{"formula": "NaNd₂RuO₆", "sg": "P2₁/c, monoclinic", "xc": "r²SCAN", "average on-site plus induced spin moment μs per Ru [Bohr magnetons]": 3}
{"formula": "K₂NiMo₂O₈", "sg": "Cmce, orthorhombic", "xc": "r2SCAN+U", "average on-site plus induced spin moment μs per Ni [Bohr magnetons]": 2}
{"formula": "CuICl2", "sg": "P-1", "xc": "r²SCAN", "average on-site plus induced spin moment μs per Cu [Bohr magnetons]": 0.97}
{"formula": "hexagonal CsNiF3", "sg": "P63/mmc", "xc": "r2SCAN+U", "average on-site plus induced spin moment μs per Ni [Bohr magnetons]": 2}
{"formula": "Co₂MnSe₄", "sg": "Fd3̄m, cubic", "xc": "r²SCAN", "average on-site plus induced spin moment μs per Mn [Bohr magnetons]": 4.87}
{"formula": "Rb₃Zn₂NiF₉", "sg": "P3̄m1, trigonal", "xc": "r2SCAN+U", "average on-site plus induced spin moment μs per Ni [Bohr magnetons]": 2}
{"formula": "YMg₂Cr₃S₈", "sg": "R3̄m, rhombohedral", "xc": "r²SCAN", "average on-site plus induced spin moment μs per Cr [Bohr magnetons]": 3}
{"formula": "Ti₄AlBi₂", "sg": "I4/mcm, tetragonal", "xc": "r²SCAN", "average on-site plus induced spin moment μs per Ti [Bohr magnetons]": 0.96}
{"formula": "K₂CoPd₂O₆", "sg": "C2/m, monoclinic", "xc": "r2SCAN+U", "average on-site plus induced spin moment μs per Co [Bohr magnetons]": 3}
{"formula": "ErMnO3", "sg": "Pnma", "xc": "r2SCAN+U", "average on-site plus induced spin moment μs per Mn [Bohr magnetons]": 4}
{"formula": "orthorhombic PrNiO₃", "xc": "r²SCAN", "average on-site plus induced spin moment μs per Ni [Bohr magnetons]": 1}
{"formula": "C₆H₁₂MnN₈O₂", "sg": "C2/c, monoclinic", "xc": "r2SCAN+rVV10", "average on-site plus induced spin moment μs per Mn [Bohr magnetons]": 5}
{"formula": "MnV(PO₄)₂F₂", "sg": "P1̄, triclinic", "xc": "r2SCAN+U", "average on-site plus induced spin moment μs per Mn [Bohr magnetons]": 4}
{"formula": "V₄Pd₅Pt₄", "sg": "I4/m, tetragonal", "xc": "r²SCAN", "average on-site plus induced spin moment μs per V [Bohr magnetons]": 1.68}
{"formula": "Ba2CuRuO6", "sg": "I4/mmm", "xc": "r²SCAN", "average on-site plus induced spin moment μs per Cu [Bohr magnetons]": 0.96, "average on-site plus induced spin moment μs per Ru [Bohr magnetons]": 1.94}
{"formula": "MnNb₂S₆", "sg": "C2/m, monoclinic", "xc": "r²SCAN", "remark": "With all its spins parallel, the crystal lies 34 meV per spin above this order in r2SCAN+rVV10, which is far less than in the model. So its spins don't follow the model, and none of these values can be relied on", "average on-site plus induced spin moment μs per Mn [Bohr magnetons]": 2.97}
{"formula": "WNi4Pt", "sg": "F-43m", "xc": "r²SCAN", "average on-site plus induced spin moment μs per Ni [Bohr magnetons]": 0.28}
{"formula": "Ba3ZnMo2O9", "sg": "C2", "xc": "r2SCAN+U", "average on-site plus induced spin moment μs per Mo [Bohr magnetons]": 1}
{"formula": "K₃VF₆", "sg": "C2/m, monoclinic", "xc": "r2SCAN+U", "average on-site plus induced spin moment μs per V [Bohr magnetons]": 2}
{"formula": "CaMg14TiO16", "sg": "Pmmm", "xc": "r²SCAN", "average on-site plus induced spin moment μs per Ti [Bohr magnetons]": 1.95}
{"formula": "CoFeCrO₄", "sg": "P4₁22, tetragonal", "xc": "r²SCAN", "average on-site plus induced spin moment μs per Co [Bohr magnetons]": 2.81, "average on-site plus induced spin moment μs per Fe [Bohr magnetons]": 4.8, "average on-site plus induced spin moment μs per Cr [Bohr magnetons]": 2.9}
{"formula": "KNiIrCl₆", "sg": "P312, trigonal", "xc": "r2SCAN+U+rVV10", "average on-site plus induced spin moment μs per Ni [Bohr magnetons]": 2}
{"formula": "FeH₂C₈O₈F₁₂", "sg": "P1̄, triclinic", "xc": "r2SCAN+U+rVV10", "average on-site plus induced spin moment μs per Fe [Bohr magnetons]": 4}
{"formula": "CaFeNiGe₂", "sg": "I4̄m2, tetragonal", "xc": "r²SCAN", "average on-site plus induced spin moment μs per Fe [Bohr magnetons]": 2.7}